orthorhombic SrPd$_2$Al in Pmmn, No. 59; PBEsol; mean density of states in a window of roughly ±0.4 eV centred on E$_F$: 0.377 states/eV per atom
trigonal SrCaAg$_2$As$_2$ in P$\bar{3}$m1, No. 164; PET-OMAD-S (machine-learned potential); G$_{Hill}$: 30.98 GPa; Hill Young's modulus E$_H$: 78.27 GPa; C$_{11}$: 132.3 GPa; C$_{12}$: 52.20 GPa; C$_{13}$: 31.75 GPa; C$_{33}$: 55.64 GPa
monoclinic K$_2$AlRhSeS$_3$ in Cm, No. 8, superlattice, 1/1 stacking; PET-OMAD-S+D3(BJ) (machine-learned potential); Θ$_D$ (elastic): 378.6 K
cubic perovskite CaTiO$_3$; vdW-DF-cx; absorption edge at α = 10 μm⁻¹: 2.668 eV; reflectivity R(λ = 589 nm): 22.98 %; refractive index n (λ = 589 nm): 2.842; 589 nm extinction coefficient: 0.001; refractive index n (λ = 193 nm): 2.150; 193 nm extinction coefficient: 1.162 [expt.: CaTiO3 (perovskite, orthorhombic, Pnma): refractive index = 2.38 (at 589 nm)]
tetragonal HfBi$_2$ in P4/nmm, No. 129; rSCAN; computed band gap: 0.00 eV
Pt2Ag5Au5 in Pmma, 2 + 2 superlattice; PET-MAD-S 1.6 (machine-learned potential); K$_0$: 117 GPa
monoclinic CuAl$_2$Ru$_2$ in P2/c, No. 13, superlattice, 2/2 stacking; r2SCAN; volumetric mass density: 7.875 g/cm3; mean nearest-neighbor separation: 2.530 Å; length of lattice vector a: 6.599 Å; unit cell dimension b: 5.337 Å; c: 9.057 Å; interaxial angle β in the conventional cell: 122.3 degrees
tetragonal TiTaV$_2$Ge$_2$ in P4mm, No. 99; r2SCAN; formation energy: -0.55 eV/atom